DFT results

Within DD-PBE0 on HSE06 geometries, the C–Ga complex ($\mathrm{C_{O}}$–$\mathrm{Ga_{In}}$) in c-indium oxide (charge +3, spin 1/2, on the In site with 6 O at a mean 2.19 Å, about C1 symmetry, nucleus: In with 5 O at 2.06 to 2.17 Å, 3.53 Å from the atom with the most spin) (remark: probably depends on the cell's size) is found to have a ¹¹⁵In nuclear quadrupole coupling constant of 66.5 MHz and an atomic spin population (Voronoi partitioning) of 0.056 electrons.

Within r2SCAN on HSE06 geometries, F at an interstitial site ($\mathrm{F_{i}}$) in InGaZnO$_4$ (IGZO) [P2/m, No. 10] (Ga and Zn ordered in rows, charge +2, spin 3/2, about Cs symmetry, nucleus: In with 6 O at 2.14 to 2.25 Å, 7.38 Å from the atom with the most spin, mean of 2 alike) (remark: the sign means little, as η is near 1) is found to have a ¹¹⁵In nuclear quadrupole coupling constant of 137 MHz.